Simulation summary

| compound | system | theory | remark | result |
|---|---|---|---|---|
| hexagonal GaN | In–Cd complex (In<sub>Ga</sub>–Cd<sub>Ga</sub>), charge +1, spin 1, about C1 symmetry, nucleus: Ga with 4 N at 1.93 to 1.94 Å, 3.89 Å from the atom with the most spin | r2SCAN on HSE06 geometries | the sign means little, as η is near 1 | C<sub>Q</sub>(⁶⁹Ga) 5.17 MHz |
| β-Ga<sub>2</sub>O<sub>3</sub> | Zn–Si complex (Zn<sub>Ga</sub>–Si<sub>Ga</sub>), charge +1, spin 1/2, on the Ga site with 4 O at a mean 1.84 Å and the Ga site with 4 O at a mean 1.84 Å, about C1 symmetry, nucleus: Ga with 6 O at 1.93 to 2.07 Å, 2.03 Å from the atom with the most spin | PBEsol on HSE06 geometries | - | C<sub>Q</sub>(⁶⁹Ga) 11.1 MHz; Voronoi spin population of the atom -0.004 electrons |